Calculated properties

With rev-vdW-DF2, we obtain for Sc(cyclo[C(CH2)CHCHCHCH]) adsorbed on Al/Sc-terminated Al3Sc(111) precovered with 12.1 N per nm² (1.16 nm² of surface per periodic cell) (remark: the surface itself rearranges; the layer rearranges into a lower form than its reference; may include a further rebuilding of the surface) a shortest bond from adsorbate Sc to surface Al of 2.88 Å, a shortest bond from adsorbate Sc to surface Sc of 3.27 Å, a shortest bond from adsorbate C to surface Al of 2.02 Å, a longest Sc-C bond length within the adsorbate of 2.64 Å and a longest C-C bond length within the adsorbate of 1.50 Å.